Computed values

crystal	system	theory	remark	activation energy from the adsorbed reactant [eV]	apparent activation barrier, referenced to the gas-phase reactant [eV]	ETS(covered) − ETS(clean), both relative to the gas phase [eV]
reaction Pt(CH3)2(CO)2* → Pt(CH3)(CO)2* + CH3* on Si-terminated PtSi(011) (axes b < a < c) precovered with 3.8 CH3 per nm²	simulation cell of 1.58 nm² in the surface plane	rev-vdW-DF2	this method missed its lab check on clean surfaces' barriers	0.34	-0.92	0.13